Task: estimate the r2SCAN+rVV10 result for an m-Hf0.5Zr0.5O2 (010) slab in vacuum (P21/c, 6 cation layers) (Hf/Zr in alternate layers, double-sided adsorption, 2 H2O per side, cell area 27 Å²) (remark: the same calculation in HSE06 missed its lab check; sensitive to the arrangement of H; the k-mesh can miss a band edge).
Answer: average bulk-referenced IP of the two surfaces 6.00 eV

Task: estimate the one-shot HSE06 on r2SCAN+rVV10 orbitals and geometries result for an unsupported (112) nanosheet comprising 16 cationic layers of t-ZrO2 (P42/nmc) (Miller indices referred to a 3.6 × 3.6 × 5.2 Å cell, clean surface) (remark: not checked against measurements; the k-mesh can miss a band edge).
Answer: mean ionization potential (IP) of the top and bottom surfaces 7.08 eV, electron affinity χ (two-surface average) 1.92 eV and calculated bandgap (counting any surface states) 5.2 eV

Q: What does one-shot HSE06 on r2SCAN+rVV10 orbitals and geometries give for a freestanding HfO2 membrane with (211) faces and 5 cation layers, derived from the antipolar orthorhombic Pbca polymorph (Miller indices referred to a 10.0 × 5.2 × 5.0 Å cell, clean surface) (remark: not checked against measurements; the k-mesh can miss a band edge)?
A: The mean ionization potential (IP) of the top and bottom surfaces is 7.80 eV, the electron affinity χ (two-surface average) is 2.25 eV and the calculated bandgap (counting any surface states) is 5.5 eV.